r2SCAN+rVV10//rev-vdW-DF2 gives the reaction Co(iPr-amd)2* → Co(iPr-amd)* + iPr-amd* on Si-terminated CoSi2(111) precovered with 2.0 N(CH3)2 per nm² (1.49 nm² cell, iPr-amd: N,N'-diisopropylacetamidinate) (remark: the same calculation in rev-vdW-DF2 missed its lab check on clean surfaces' barriers; a lower path may have been missed; only an estimate, as no saddle converged; may be bound too weakly, as this method favours another spin) a transition-state energy relative to the adsorbed reactant of 0.16 eV and an apparent activation barrier, referenced to the gas-phase reactant of -0.82 eV.
HISS predicts that Si on Hf's site next to interstitial H in monoclinic HfO2 (P21/c) (net spin 1 μB at charge 0 and 0 μB at charge -1) (remark: one charge is never the lowest (negative U); such values missed their lab check) has an energy released on relaxing charge state 0 from the equilibrium geometry of charge state -1 to its own of 2.55 eV and an energy released on relaxing charge state -1 from the equilibrium geometry of charge state 0 to its own of 3.05 eV.
LC-ωPBE-D3(BJ)/SMD//B3LYP-D4 gives the oxidation of the Si–Ge bond in Si(OH)<sub>3</sub>-GeH<sub>3</sub> (a cluster model of SiGe) by aqueous H<sub>2</sub>O<sub>2</sub> in the presence of HF (3 further explicit waters, etchant at 1 mol/L, its parts already together, multistep oxidation) (remark: this method missed its lab check; in ωB97M-V/SMD it lies below a neighboring minimum, so is no barrier from that side) a G<sub>rel</sub> of the Si–O bond-forming, H-transfer transition state TS1 (25 °C, zero at separated reactants) of 66.5 kJ mol⁻¹.
rev-vdW-DF2 predicts that CH<sub>2</sub> on the (111) surface of iridium precovered with 7.8 chlorine atoms per nm² (1.03 nm² cell) (remark: the layer rearranges into a higher form than its reference, and a lower one may exist; the search may have missed a lower arrangement of the layer) has a net QTAIM charge on the adsorbate of -0.14 e, an adsorbate-induced work function change of -0.18 eV and a highest unscaled harmonic adsorbate frequency ω<sub>max</sub> of 3033 cm^-1.
ωB97M-V//ωB97X-D3(BJ) gives the gas-phase abstraction MoHCp(CO)3 + CH3 → MoCp(CO)3 + CH4 an Eckart tunnelling factor κ at 100 °C for the highest TS of 1, an Eckart tunnelling factor κ at 200 °C for the highest TS of 1, an Eckart tunnelling factor κ at 300 °C for the highest TS of 1 and an Eckart tunnelling factor κ at 400 °C for the highest TS of 1.
r2SCAN+rVV10 gives an O dangling bond (backed by three Hf) with Cl in place of the O near the interface of amorphous HfO2 on monolayer MoS2 (1.5 Å into the amorphous HfO2 from interface 2) (remark: one site in one model; shallow levels aren't counted) a lowest-energy charge state throughout the monolayer MoS<sub>2</sub> gap of 0.00 e.
HSE06 on r2SCAN geometries predicts that an O atom (bonded to 3 Ga at 1.84 to 2.25 Å) in non-crystalline In-Ga oxide of metal composition In:Ga = 1:5 (defect-free, quenched sample 6) (remark: such values missed their lab check; a learned potential made the glass) has a ¹⁷O quadrupolar coupling constant C_Q of 5.68 MHz.
DD-PBE0 on HSE06 geometries gives B on Si's site next to N on O's site in HfSiO4 (I41/amd) (charge -1, spin 1/2, about Cs symmetry) a total boron spin population of 0.00 electrons, a total hafnium spin population of 0.00 electrons, a total nitrogen spin population of 0.88 electrons, a total oxygen spin population of 0.12 electrons and a total silicon spin population of 0.00 electrons.
DFT-PBEsol predicts that Ti diffusion along the (21-31) twin boundary in hcp Ru (remark: the same calculation in r2SCAN missed its lab check; may depend on the cell's width) has a total activation energy for diffusion along [-12-1-3] of 2.80 eV, an activation energy including any defect formation (in the plane, perpendicular to [-12-1-3]) of 3.05 eV, an activation energy in the easiest direction minus the bulk value of -2.52 eV and a difference between grain-boundary and bulk activation energies plus segregation energy (lowest-barrier direction) of -3.05 eV.
PBEsol ΔSCF on r2SCAN+rVV10 geometries gives a surface Ti atom (bonded to 5 O, and to O of the adsorbate; 2.6 Å below the adsorbate-free surface's top heavy atom) beside reacted MoO2Cl2 (turned into Cl2FMoO2 (with F from the slab, on F and Ti)) on fluorinated anatase TiO<sub>2</sub>(101), with 5.2 terminal F and 5.2 bridging F per nm² (coverage 0.86 per nm²) (remark: its lab check passed, but had no case like this; other products may be lower; less sure for a transition metal in a compound) a Ti 2p3/2 core-level shift with respect to the substrate line of 0.11 eV.
r2SCAN+rVV10 predicts that the band of the C-H stretch of CH3 bonded to N (the higher in wavenumber of 2 such; 2 modes per cell) at the reacting site after the step SiMe3(NMe2) → SiMe3* + NMe2* on bare Mo(110) (1.1 nm² cell) (remark: such values missed their lab check in r2SCAN+rVV10; the product may have lower forms) has a ν̃_harm of the band's lowest-wavenumber component of 2962 cm^-1 and a highest harmonic frequency in the band of 2967 cm^-1.
ωB97M-V/SMD//B3LYP-D4 with 12 explicit outer waters plus a DLPNO-CCSD(T) correction found without them predicts that the complexation equilibrium [InBr(H<sub>2</sub>O)<sub>5</sub>]²⁺ + Br⁻ ⇌ [InBr<sub>2</sub>(H<sub>2</sub>O)<sub>4</sub>]⁺ + H<sub>2</sub>O in water (remark: the same calculation in ωB97M-V/SMD missed its lab check; the method's mean absolute error on like measurements is 2.3 log units) has a log K for binding at 25 °C of 2.6.
DFT-PBEsol gives the band of the antisymmetric Si-N stretch of NH bonded to two Si (mixed with the bend of NH bonded to two Si; Si-F stretch of F bonded to Si; 9 modes per cell) on β-Si3N4(0001) with 6.0 F and 6.0 NH per nm² (1.5 nm² cell) (remark: not checked against measurements) an infrared band strength per cell for out-of-plane polarisation of 13 km/mol.
LAK with a full core hole on r2SCAN geometries predicts that an O atom (of a hydroxyl; neighbours In at 2.10 Å (which has 6 O), Zn at 2.11 Å (4 O), Zn at 2.43 Å (5 O); H at 0.968 Å; 0.97 Å from the defect) at interstitial H (charge +1; as a hydroxyl; nearest metals Zn at 2.5 Å, In at 2.6 Å, Zn at 2.6 Å, Zn at 2.6 Å and In at 3.0 Å) in amorphous In-Zn oxide (In:Zn = 1:2) (1 eV broadening, energy scale calibrated to ZnO's measured peak) (remark: such values missed their lab check; a learned potential made the glass; includes a lasting rearrangement of the glass) has an E<sub>onset</sub> (O K-edge, σ = 0.25 Mb) of 533.12 eV, an intensity-weighted mean energy of the O K-edge absorption (528–548 eV) of 539.28 eV, an O K-edge NEXAFS peak position (1st of 3) of 535.2 eV, an energy of the 2nd of 3 maxima in the oxygen K-edge X-ray absorption spectrum of 539.4 eV and an E<sub>peak</sub> (O K-edge absorption, peak 3 of 3) of 542.6 eV.
DFT-HSE06 predicts that W on Hf's site next to a vacancy of Hf in HfZrO4 (Pc) (polar orthorhombic phase, Hf and Zr in alternate (001) planes, charge -1, spin 1/2, about C1 symmetry, nucleus: W with 7 O at 1.74 to 2.30 Å, part of the defect, 3.67 Å from the atom with the most spin) (remark: transition-metal guests' couplings missed their lab check; this charge is never the stable one; the isotropic part lacks core polarization; in a test radical the isotropic part was over 25% off the all-electron value) has a dipolar hyperfine constant T(¹⁸³W) (A∥ = A<sub>iso</sub> + 2T) of -0.05 MHz.
G0W0@ωB97X-D3(BJ)//ωB97X-D3(BJ) predicts that gaseous PMe2Ph (name: dimethyl(phenyl)phosphine) has an E<sub>B</sub> of occupied level 7 (numbered from the HOMO, degenerate levels grouped) of 12.8 eV, an E<sub>B</sub> of occupied level 8 (numbered from the HOMO, degenerate levels grouped) of 13.1 eV, an E<sub>B</sub> of occupied level 9 (numbered from the HOMO, degenerate levels grouped) of 14.0 eV, an E<sub>B</sub> of occupied level 10 (numbered from the HOMO, degenerate levels grouped) of 14.5 eV, an E<sub>B</sub> of occupied level 11 (numbered from the HOMO, degenerate levels grouped) of 14.9 eV and an E<sub>B</sub> of occupied level 12 (numbered from the HOMO, degenerate levels grouped) of 15.2 eV.
PBEsol on r2SCAN geometries gives vacancy-assisted K migration in V<sub>2</sub>AlC (P6<sub>3</sub>/mmc, #194) (on Al's site, paired with a vacancy of Al) (remark: the same calculation in r2SCAN missed its lab check; diffusion in real samples may be far faster) a diffusion activation energy at the equilibrium vacancy concentration, bulk Al reference of 3.24 eV.
r2SCAN+rVV10 gives the band of the antisymmetric Al-O stretch of O bonded to three Al and Mo (2 modes per cell) at the reacting site after the step MoCl5 → MoCl4* + Cl* on bare α-Al2O3(0001) (1.4 nm² cell) (remark: the product may have lower forms) an avg. bond length (stretching bonds) of 1.839 Å and a Cartesian harmonic force constant k coupling the two atoms along their bond of 8.6 eV/Å².
r2SCAN+rVV10 predicts that a single W adatom on Ta(110) under 3% of biaxial tension has a nearest-neighbour distance to Ta at the saddle point for the most facile hop of 2.43 Å, a h<sub>TS</sub> of the easiest hop (zero at the clean surface's outermost atom) of 1.80 Å, a Bader charge at the saddle point of the lowest-barrier hop of -0.60 e and a magnitude of the adatom's Hirshfeld magnetic moment (spin only) at the easiest hop's transition state of 0.57 μB.
DFT-r2SCAN predicts that a Cd substitutional on C (Cd<sub>C</sub>) in TaC (Fm-3m, #225) has a Cd Bader charge of -0.62 e, a Cd magnetic moment of 0 μB, a V<sub>rel</sub> of 16.3 Å³, a shortest Cd-Ta interatomic distance of 2.51 Å and a shortest Cd-C interatomic distance of 3.16 Å.
HSE06 on r2SCAN geometries gives Ni_i in amorphous TiO<sub>2</sub> (charge +3, Fermi level at mid-gap, mean over cells' lowest sites) (remark: not checked against measurements; a learned potential made the glass) a dissolution energy with respect to a free Ni atom of -4.77 eV.
RPBE + transition-state theory with a kT/h prefactor gives an O vacancy near the interface of a SiO<sub>2</sub> layer on the polar faces of Al<sub>0.25</sub>Ga<sub>0.75</sub>N (3.0 Å into the amorphous SiO2 from interface 1, the metal face, (0001), of Al0.25Ga0.75N against SiO2, total charge 0, reaction: Si-Si + H2O → Si-OH + H-Si) (remark: one path at one site in one model; may include a change elsewhere in the stack; not checked against measurements) a log10 of the ZPE-corrected forward rate constant in s⁻¹ at 125 °C of -23.8, a log10 of the ZPE-corrected forward rate constant in s⁻¹ at 400 °C of -8.6, a base-10 logarithm of the reverse rate constant (s⁻¹) including zero-point energy at 125 °C of -18.0 and a base-10 logarithm of the reverse rate constant (s⁻¹) including zero-point energy at 400 °C of -5.1.
DFT-HSE06 gives sphalerite ZnTe an onsite force constant Φ<sub>ii</sub> of the tellurium atom along any direction of 7.5 eV/Å².
RPBE on rescaled r2SCAN geometries predicts that a self-supporting film (orientation (100), thickness 1.22 nm) of PtAl (P2<sub>1</sub>3, #198) (10 atomic layers, both faces Al/Pt-terminated and cut 0.92 Å above the next Al/Pt layer, with 4.2 O atoms/nm² adsorbed in an ordered layer on the top face) (remark: this method missed its lab check on elements' work functions) has a mean work function φ (upper and lower surfaces) of 4.73 eV.
ωB97M-V//ωB97X-D3(BJ) gives the gas-phase dissociation Hf(NMe2)3(SMe)⁺ → Hf(NMe2)3 + SMe⁺ (rearranged) (remark: not checked against measurements) a ΔE of dissociation at 0 K of 4.75 eV.
DFT-r2SCAN gives a Be substitutional on Al (Be<sub>Al</sub>) in Mo<sub>3</sub>Al (Pm-3n, #223) (rich limits set by the pure elements or spontaneous vacancies, ignoring other compounds) (remark: not checked against measurements) a solution energy of Be under Mo-rich conditions, relative to bulk Be of -0.11 eV and a solution energy of Be under Al-rich conditions, relative to bulk Be of 0.92 eV.
DFT-r2SCAN gives an O atom (bonded to 1 In and 2 Ga at 1.83 to 2.15 Å) in amorphous In-Ga-Zn oxide (In:Ga:Zn = 2:1:2) (defect-free, quenched sample 7) (remark: such values missed their lab check; a learned potential made the glass) a ¹⁷O quadrupolar coupling constant C_Q of 4.86 MHz and an EFG tensor asymmetry of 0.75.
r2SCAN molecular dynamics predicts that one impact of a neutral 25 eV He atom on bare W(100) surface (incident along the normal, on a line that passes 1.81 Å from W at the top and 1.89 Å from W at the top, slab at 0 K, depths below the host's highest atom, negative above it) (remark: the total energy wasn't well conserved; one trajectory, not a mean) has an E<sub>k</sub>(slab) after 12.2 fs of 0.04 eV, an E<sub>k</sub>(slab) after 14.5 fs of 0.20 eV, an E<sub>k</sub>(slab) after 24.6 fs of 0.93 eV, an E<sub>k</sub>(slab) after 38.6 fs of 3.65 eV, an E<sub>k</sub>(slab) after 75.2 fs of 4.35 eV and an E<sub>k</sub>(slab) after 122.8 fs of 5.34 eV.
LC-ωPBE-D3(BJ)/SMD//B3LYP-D4 predicts that the wet chemical oxidation of the Ge-Si bond in SiGe (cluster model Ge(OH)F<sub>2</sub>-SiH<sub>3</sub>) by HO<sub>2</sub>⁻ in water (3 further explicit waters, etchant at 1 mol/L, multistep oxidation) (remark: this method missed its lab check) has a Gibbs free energy of the reactant complex relative to the separated reactants at 25 °C of -12.5 kJ mol⁻¹, a Gibbs energy change at 25 °C on going from the separated reactants to transition state 1 (Ge-O formation accompanied by 2 H transfers) of 16.2 kJ mol⁻¹, a ΔG for forming the first intermediate, an adduct, from the separate reactants at 25 °C of 13.5 kJ mol⁻¹, a Gibbs energy of the second reaction intermediate referenced to the infinitely separated reactants (after bond scission, with no group in its place, 25 °C) of -75.9 kJ mol⁻¹, a Gibbs energy of the third transition state relative to the separated reactants (2 Ge-O bonds form and O-O breaks, 25 °C) of 4.3 kJ/mol and a Gibbs free energy of the product complex relative to the separated reactants at 25 °C of -506.4 kJ mol⁻¹.
r2SCAN+rVV10 predicts that the reaction Si-O + HCl → Si-Cl + H-O of one molecule with one Si-O bond in standard-density a-SiO<sub>2</sub> network prepared by the bond-switch technique (at one 1.62 Å bond picked as typical, with the attacked Si bonded to 4 O, and the leaving O to 2 Si at an angle of 127° to the bond) (remark: this method missed its lab check on reaction energies; the glass is a bond-switching model) has a reaction energy relative to the gas-phase molecule and the pristine glass (negative = exothermic) of 1.08 eV.
HISS gives a pair made of a Li substitutional on Ga and an Al substitutional on Ga (Li<sub>Ga</sub>–Al<sub>Ga</sub>) in wurtzite GaN (P6<sub>3</sub>mc, #186) (net spin 1 μB at charge -1 and 0 μB at charge -2) a generalised configuration coordinate offset ΔQ between the -1 and -2 charge states of 1.93 amu^½ Å and a max. atomic displacement, -1/-2 of 0.28 Å.
PBE0-D3(BJ)//ωB97X-D3(BJ) predicts that the reaction VCl<sub>3</sub>(NiPr<sub>2</sub>)(g) + e⁻ → VCl<sub>3</sub>(g) + NiPr<sub>2</sub>⁻(g) (remark: not checked against measurements) has a 0 K thermochemical limit for the reaction of 2.11 eV.